According to DD-r²SCANH with spin-orbit coupling, MgO6Ti2Zn in R3 has a calculated band gap of 5.62 eV.
According to HSE06 hybrid DFT, O32ReZr15 in P1 has a calculated band gap of 3.17 eV.
At the HSE06 hybrid DFT level, CaO3Sb in P2_1/c shows a calculated band gap of 2.50 eV.
According to HSE06 hybrid DFT, GeN4SnZn2 in I-4 has a calculated band gap of 2.08 eV.
At the HSE06 hybrid DFT level, Ca16F7N8O in P-1 shows a calculated band gap of 0.92 eV.
At the HSE06 hybrid DFT level, AlO(HNO3)13(XeF2)16(NO3)2(OH)·H2O in Cm shows a calculated band gap of 0.00 eV.
According to HSE06 hybrid DFT, C48Mg31Ru in Cm has a calculated band gap of 1.80 eV.
According to HSE06 hybrid DFT, In31MoSe32Te16 in Cm has a calculated band gap of 1.57 eV.